When Hf replacing Si in β-Si$_{3}$N$_{4}$ (spin magnetic moments of 0 and 1 μB in charge states 0 and -1, respectively) is calculated with DD-r2SCAN (remark: such values missed their lab check), the classical (Franck-Condon) emission energy for radiative electron capture at charge 0 is 0.73 eV, the Franck-Condon photoionization energy for electron release from charge -1 is 2.85 eV, the vertical emission energy for radiative capture of a hole by the defect in charge state -1 is 4.11 eV and the vertical photoionization energy for hole emission from charge state 0 is 6.22 eV.

When a defect pair of a C monovacancy and Ti replacing Si in 4H-SiC (on a hexagonal C lattice site and a quasi-cubic Si lattice site, total spin moment 1 μB in the -1 charge state and 0 μB in the -2 charge state) is calculated with HSE06 (remark: such energies were too low in their lab check), the classical (Franck-Condon) emission energy for radiative electron capture at charge -1 is 0.30 eV, the Franck-Condon photoionization energy for electron release from charge -2 is 1.17 eV, the vertical emission energy for radiative capture of a hole by the defect in charge state -2 is 1.97 eV and the vertical photoionization energy for hole emission from charge state -1 is 2.84 eV.

When Mo in an interstitial position in m-HfO$_{2}$ (spin magnetic moments of 0 and 1 μB in charge states +6 and +5, respectively) is calculated with DD-r2SCAN (remark: an unsure charge correction; such values missed their lab check), the classical (Franck-Condon) emission energy for radiative electron capture at charge +6 is 5.02 eV.

When a defect pair of H in an interstitial position and a substitutional Sn atom in diamond-cubic Ge (spin magnetic moments of 0 and 1 μB in charge states +1 and 0, respectively, metastable in charge state +1) is calculated with HISS (remark: one charge is never the lowest (negative U); the pair isn't bound at some charges; one charge would lose its carrier to a band; such values missed their lab check), the classical (Franck-Condon) emission energy for radiative electron capture at charge +1 is 0.95 eV and the vertical photoionization energy for hole emission from charge state +1 is 0.11 eV.